## cobalt zinc germanide Co$_{3}$Zn$_{2}$Ge (C2/m)
r²SCAN results
nearest neighbours (Co–Ge): 2.44 Å
nearest neighbours (Co–Zn): 2.44 Å

## lanthanum ruthenium boride La$_{2}$RuB$_{10}$ (Pbam)
r²SCAN results
quadrupole coupling size (Ru): 48.6 MHz
highest NQR line (Ru): 14.3 MHz

## intermetallic CoBe$_{3}$ (I4/mmm)
r²SCAN results
nearest neighbours (Be–Be): 2.18 Å
nearest neighbours (Co–Be): 2.18 Å

## calcium platinum germanide Ca$_{5}$PtGe$_{2}$ (I4/mcm)
r²SCAN results
resistivity times mean free path along worst axis: 59.0 ×10⁻¹⁶ Ω m²

## cesium protactinium plutonium selenide Cs$_{3}$PaPu$_{2}$Se$_{6}$ (C2/m)
r2SCAN+rVV10 results
sizes of spin moments (with spin-orbit coupling, Pa): 1.00 μB
sizes of spin moments (with spin-orbit coupling, Pu): 4.91 μB
net spin moment (with spin-orbit coupling): 11.63 μB per formula unit

## strontium carbonate (C2/m)
r2SCAN shifted to the HSE06 gap results
refractive index at long wavelengths: 1.62
electronic permittivity: 2.62
refractive index at 589 nm: 1.63
birefringence at long wavelengths: 0.173
birefringence at 589 nm: 0.181
Abbe number: 67
measured: SrCO3 (aragonite type, Pnma): refractive index = 1.62 (average over the principal directions); SrCO3 (strontianite, Pnma): size of the birefringence = 0.148 (at 589 nm)

## Zn(H$_{2}$PO$_{4}$)$_{2}$·2H$_{2}$O (P2$_{1}$/c)
r2SCAN+rVV10 results
electrons per atom (filled shells, Zn 3d): 10
band centre from the valence band top (filled shells, Zn 3d): -3.37 eV
electrons per atom (filled shells, H 1s): 0.4
band centre from the valence band top (filled shells, H 1s): -7.17 eV
electrons per atom (filled shells, P 3p): 1.1
band centre from the valence band top (filled shells, P 3p): -5.37 eV

## intermetallic Nb$_{3}$Rh$_{3}$Ir$_{2}$ (Pmmm)
r²SCAN results
interband ε2 (3 eV): 29
interband ε2 (5 eV): 12

## lithium neptunium tin chloride LiNpSnCl$_{6}$ (P-31c)
r2SCAN+rVV10 results
hole mass (in the ab plane): 26 m_e
hole mass (along c): 21 m_e

## potassium neodymium yttrium selenide K$_{3}$NdY$_{2}$Se$_{6}$ (C2/m)
r2SCAN+rVV10 shifted to the HSE06 gap results
refractive index at long wavelengths: 2.27
electronic permittivity: 5.16
refractive index at 589 nm: 2.42
birefringence at long wavelengths: 0.123
birefringence at 589 nm: 0.169
Abbe number: 11

## iron tantalum sulfide FeTa$_{2}$S$_{4}$ (P-3m1)
r2SCAN+rVV10 results
states at the Fermi level: 0.30 per eV per atom

## titanium vanadium gold carbide Ti$_{2}$V$_{4}$Au$_{3}$C$_{3}$ (C2/c)
r²SCAN results
states at the Fermi level per eV per atom of its element (Ti 3d): 0.79
states at the Fermi level per eV per atom of its element (V 3d): 1.16
states at the Fermi level per eV per atom of its element (Au 5d): 0.11
states at the Fermi level per eV per atom of its element (C 2p): 0.046